Computed values

r²SCAN predicts that the Ar interstitial (Arᵢ) in ZB GaAs (in the lowest form on its migration path) (remark: this method missed its lab check) has an isotropic elastic dipole in charge state 0 (positive for lattice expansion) of 13.0 eV.
DD-r²SCAN predicts that Au incorporated on the In sublattice (AuIn) in zinc-blende InP (in its lowest form at each charge) has a diagonal component of the isotropic elastic dipole tensor, P_11 = P_22 = P_33 (charge state -2, E_F at VBM, positive for lattice expansion) of -2.9 eV.
HSE predicts that As incorporated on the Se sublattice (AsSe) in sphalerite ZnSe (in its lowest form at each charge) (remark: not checked against measurements) has a diagonal component of the isotropic elastic dipole tensor, P_11 = P_22 = P_33 (charge state -1, E_F at VBM, positive for lattice expansion) of 0.2 eV.
r²SCAN gives Cr incorporated on the Al sublattice (CrAl) in zinc-blende AlAs (in its lowest form at each charge) (remark: not checked against measurements) a diagonal component of the isotropic elastic dipole tensor, P_11 = P_22 = P_33 (charge state +1, E_F at VBM, positive for lattice expansion) of -0.4 eV.
r²SCAN predicts that Mg incorporated on the Ti sublattice (MgTi) in rock-salt TiC (remark: not checked against measurements) has an elastic dipole P, with P_ij = P δ_ij (positive for expansion of the host) of 4.4 eV.
r²SCAN gives W incorporated on the Cd sublattice (WCd) in sphalerite-type CdTe (in its lowest form at each charge) (remark: not checked against measurements) a diagonal component of the isotropic elastic dipole tensor, P_11 = P_22 = P_33 (charge state +2, E_F at VBM, positive for lattice expansion) of 1.6 eV.
HSE gives the Cr interstitial (Crᵢ) in fluorite CaF₂ (in the lowest form on its migration path) (remark: depends on the cell's size; the supercell may bias an open shell's anisotropy; not checked against measurements) a diagonal component of the isotropic elastic dipole tensor, P_11 = P_22 = P_33 (charge state +1, E_F at VBM, positive for lattice expansion) of 7.3 eV.
DD-r²SCAN predicts that a substitutional Be dopant (BeGe) in diamond-cubic Ge (in its lowest form at each charge) has a diagonal component of the isotropic elastic dipole tensor, P_11 = P_22 = P_33 (charge state -2, E_F at VBM, positive for lattice expansion) of -4.5 eV.
r²SCAN predicts that Ni incorporated on the B sublattice (NiB) in cubic BAs [F-43m, no. 216] (in its lowest form at each charge) (remark: not checked against measurements) has an isotropic elastic dipole in charge state 0 (positive for lattice expansion) of 9.0 eV.
r²SCAN predicts that Au incorporated on the Ga sublattice (AuGa) in zinc-blende GaP [F-43m, no. 216] (in its lowest form at each charge) (remark: not checked against measurements) has a diagonal component of the isotropic elastic dipole tensor, P_11 = P_22 = P_33 (charge state -2, E_F at VBM, positive for lattice expansion) of 1.8 eV.
DD-r²SCAN gives Sn incorporated on the Zn sublattice (SnZn) in zinc-blende ZnS [F-43m, no. 216] (in its lowest form at each charge) (remark: not checked against measurements) a diagonal component of the isotropic elastic dipole tensor, P_11 = P_22 = P_33 (charge state +2, E_F at VBM, positive for lattice expansion) of 9.4 eV.
HSE predicts that Au incorporated on the Si sublattice (AuSi) in 3C-SiC (in its lowest form at each charge) (remark: the spin is unsure; not checked against measurements) has an isotropic elastic dipole in charge state 0 (positive for lattice expansion) of 12.4 eV.
HSE gives Sb incorporated on the Zn sublattice (SbZn) in cubic ZnTe (in its lowest form at each charge) (remark: not checked against measurements) a diagonal component of the isotropic elastic dipole tensor, P_11 = P_22 = P_33 (charge state +1, E_F at VBM, positive for lattice expansion) of 8.5 eV.
HSE predicts that Te incorporated on the O sublattice (TeO) in B4 ZnO (in its lowest form at each charge) (remark: not checked against measurements) has an isotropic elastic dipole in charge state 0 (positive for lattice expansion) of 19.6 eV.
r²SCAN gives vanadium incorporated on the Mg sublattice in rock-salt MgO (in its lowest form at each charge) (remark: the supercell may bias an open shell's anisotropy; not checked against measurements) a diagonal component of the isotropic elastic dipole tensor, P_11 = P_22 = P_33 (charge state +1, E_F at VBM, positive for lattice expansion) of 0.5 eV.
DD-r²SCAN gives vanadium incorporated on the Ga sublattice in zinc-blende GaSb (in its lowest form at each charge) (remark: not checked against measurements) an isotropic elastic dipole in charge state 0 (positive for lattice expansion) of 1.1 eV.